Calculated properties

compound & case & theory & remark & result \\
\hline
amorphous Si$_{3}$N$_{4}$ with surface densities of 4.3 NH$_{2}$ and 4.3 NH per nm² & reaction N-H* + SiH2(NEt2)2 → N-SiH2(NEt2)* + HNEt2 (SiH2(NEt2)2 = bis(diethylamino)silane), 2.33 nm² surface unit cell, gas-phase pressure of 10 Pa & transition-state theory on HSE06-D3(BJ)//r2SCAN+rVV10 & r2SCAN+rVV10 missed its lab check on sticking probabilities; its edge-sharing tetrahedra may be unusually reactive; one patch of a glass that a learned potential made; the slab has a lower form & log10 of the net rate per site in s⁻¹ at 150 °C, for this reaction in the absence of competing ones -7.3; log10 of the net rate per site in s⁻¹ at 250 °C, for this reaction in the absence of competing ones -6.5; log10 of the net rate per site in s⁻¹ at 350 °C, for this reaction in the absence of competing ones -6.0; log10 of the net rate per site in s⁻¹ at 450 °C, for this reaction in the absence of competing ones -5.6 \\
Ru (0001), bare & reaction [C4H9S]* + Ru(chd)(CO)3 → [C4H9S]Ru(chd)(CO)2* + CO (Ru(chd)(CO)3 = tricarbonyl(1,3-cyclohexadiene)ruthenium) at a full inhibitor layer of butanethiol (bound by BuSH → C4H9S* + ½ H2; 5.7 per nm²), less one molecule per cell,, 1.57 nm² surface unit cell, gas-phase pressure of 10 Pa & transition-state theory on r2SCAN+rVV10 & not checked against measurements; from a constrained structure, not a true saddle; the final products' energy is unknown; the top may be a constrained point on the way into the layer; with estimated vibrations & log10 of the net rate per site in s⁻¹ at 150 °C, for this reaction in the absence of competing ones -37.6; log10 of the net rate per site in s⁻¹ at 250 °C, for this reaction in the absence of competing ones -30.8; log10 of the net rate per site in s⁻¹ at 350 °C, for this reaction in the absence of competing ones -26.2 \\
bare W(110) & reaction [CH3O3S]* + HfCl4 → Cl* + [CH3O3S]HfCl3* at a full inhibitor layer of methanesulfonic acid (bound by MeSO3H → CH3SO3* + ½ H2; 6.1 per nm²), 1.48 nm² cell, gas at 10 Pa & transition-state theory on optB88-vdW//r2SCAN+rVV10 & not checked against measurements; a product has no bond to the surface, and might desorb; with estimated vibrations & log10 of the net rate per site in s⁻¹ at 150 °C, for this reaction in the absence of competing ones -21.0; log10 of the net rate per site in s⁻¹ at 250 °C, for this reaction in the absence of competing ones -17.2; log10 of the net rate per site in s⁻¹ at 350 °C, for this reaction in the absence of competing ones -14.6 \\
OH-terminated amorphous Al$_{2}$O$_{3}$ (7.2 OH nm⁻²) & reaction FC6H4NH2 → C6H5FN* + H* (by N-H scission), 1.11 nm² surface unit cell, gas-phase pressure of 10 Pa & transition-state theory on ωB97M-V//r2SCAN+rVV10 & r2SCAN+rVV10 missed its lab check on sticking probabilities; one patch of a glass that a learned potential made; the product can fall back, so it assumes a further step that takes 1 s; the slab has a lower form; with estimated vibrations & log10 of the net rate per site in s⁻¹ at 150 °C, for this reaction in the absence of competing ones -11.1; log10 of the net rate per site in s⁻¹ at 250 °C, for this reaction in the absence of competing ones -9.8; log10 of the net rate per site in s⁻¹ at 350 °C, for this reaction in the absence of competing ones -10.5; log10 of the net rate per site in s⁻¹ at 450 °C, for this reaction in the absence of competing ones -11.1 \\
amorphous HfO2 with 6.7 OH per nm² & reaction O-H* + Hf(MeCp)2Me2 → O-Hf(MeCp)2Me* + CH4 (Hf(MeCp)2Me2 = dimethylbis(methylcyclopentadienyl)hafnium), 1.19 nm² cell, gas at 10 Pa & transition-state theory on optB88-vdW//r2SCAN+rVV10 & r2SCAN+rVV10 missed its lab check on sticking probabilities; a higher saddle may lie on the way; an approximate top, which may be no true saddle; crowded by its periodic images; one patch of a glass that a learned potential made & log10 of the net rate per site in s⁻¹ at 150 °C, for this reaction in the absence of competing ones 0.5; log10 of the net rate per site in s⁻¹ at 250 °C, for this reaction in the absence of competing ones 2.1; log10 of the net rate per site in s⁻¹ at 350 °C, for this reaction in the absence of competing ones 1.4; log10 of the net rate per site in s⁻¹ at 450 °C, for this reaction in the absence of competing ones 0.8 \\
Cu (111), bare & reaction Hf(NMe2)4 → C8H23HfN4* + H* (by C-H scission; Hf(NMe2)4 = tetrakis(dimethylamido)hafnium) at a full inhibitor layer of 3-hexyne (bound by hexyne → C6H9* + ½ H2; 2.7 per nm²), 1.48 nm² surface unit cell, gas-phase pressure of 10 Pa & transition-state theory on optB88-vdW//r2SCAN+rVV10 & not checked against measurements; a product has no bond to the surface, and might desorb; an unconfirmed saddle; assumes that the H is carried off; the inhibitors move aside, over an unknown barrier; with estimated vibrations & log10 of the net rate per site in s⁻¹ at 150 °C, for this reaction in the absence of competing ones -14.3; log10 of the net rate per site in s⁻¹ at 250 °C, for this reaction in the absence of competing ones -12.6; log10 of the net rate per site in s⁻¹ at 350 °C, for this reaction in the absence of competing ones -11.5 \\
SiOCH, modeled as methylated amorphous SiO$_{2}$ with 2.8 Si-CH$_{3}$ and 1.4 OH per nm² & reaction O-H* + Ru(EtCp)(dmpd) → O-Ru(EtCp)* + Hdmpd (Ru(EtCp)(dmpd) = (2,4-dimethylpentadienyl)(ethylcyclopentadienyl)ruthenium), 1.45 nm² surface unit cell, gas-phase pressure of 10 Pa & transition-state theory on HSE06-D3(BJ)//r2SCAN+rVV10 & r2SCAN+rVV10 missed its lab check on sticking probabilities; one patch of a glass that a learned potential made; the product can fall back, so it assumes a further step that takes 1 s; the saddle may be that of another motion; the slab may have a lower form & log10 of the net rate per site in s⁻¹ at 150 °C, for this reaction in the absence of competing ones -8.2; log10 of the net rate per site in s⁻¹ at 250 °C, for this reaction in the absence of competing ones -5.8; log10 of the net rate per site in s⁻¹ at 350 °C, for this reaction in the absence of competing ones -4.5; log10 of the net rate per site in s⁻¹ at 450 °C, for this reaction in the absence of competing ones -3.9 \\
Mo (110), bare & reaction Mo(PhEt)2 → C16H19Mo* + H* (by C-H scission; Mo(PhEt)2 = bis(ethylbenzene)molybdenum) at a full inhibitor layer of acetic acid (bound by AcOH → C2H3O* + O* + ½ H2; 3.9 per nm²), less one molecule per cell,, 1.54 nm² surface unit cell, gas-phase pressure of 10 Pa & transition-state theory on r2SCAN+rVV10 & not checked against measurements; an unconfirmed saddle; assumes that the H is carried off; the adsorbed precursor is ionized, so this holds only at about one per cell; the inhibitors move aside, over an unknown barrier; with estimated vibrations & log10 of the net rate per site in s⁻¹ at 150 °C, for this reaction in the absence of competing ones 4.2; log10 of the net rate per site in s⁻¹ at 250 °C, for this reaction in the absence of competing ones 4.1; log10 of the net rate per site in s⁻¹ at 350 °C, for this reaction in the absence of competing ones 4.1 \\